Simulation summary

We ran r²SCAN on tetragonal barium titanium oxide [P4mm] (uniaxial strain ∥ [001]: -0.8%) and found that its average electron effective mass is 0.70 m₀. In the lab, BaTiO3 (P4mm) shows an electron mass of 6.5 m_e (n-type).
When LiSe2O2Cl [Imm2] is calculated with PBE+D3(BJ), the average electron effective mass is 1.56 m₀.
When GeHfO4 [Cmmm] is calculated with WC, the average electron effective mass is 0.34 m₀.
We ran PBE on lutetium scandium oxide (LuScO3) [P3m1] and found that its average electron effective mass is 1.04 m₀.
We ran PBE on Sc5GaN6 [C2/m] (on the lattice of Sc5InN6) and found that its average electron effective mass is 0.30 m₀.
We ran LDA on InGa3P4 [R3m] (-1.2% uniaxial strain along [1-100]) and found that its average electron effective mass is 0.11 m₀.
When ordered Hf0.75Ti0.25O2 [P-43m] is calculated with LDA, the average electron effective mass is 1.98 m₀.
When Cd2ZnS2Se [Imm2] is calculated with PBE, the average electron effective mass is 0.11 m₀.
We ran PBE+D3(BJ) on Se [P3121] and found that its average electron effective mass is 0.10 m₀.
When ordered Sn0.25Ge0.25Si0.5O2 [C2] (+2.4% biaxial strain in (100), no Poisson relaxation) is calculated with PBE, the average electron effective mass is 0.66 m₀.
When ordered W0.75Mo0.25Se1.5Te0.5 [P-6m2] is calculated with rev-vdW-DF2 (remark: doubtful: the gap is so narrow that the bands may be inverted), the average electron effective mass is 0.76 m₀.
When ordered Sr0.5Ca0.5SnO3 [P4/mmm] is calculated with PW91, the average electron effective mass is 0.19 m₀.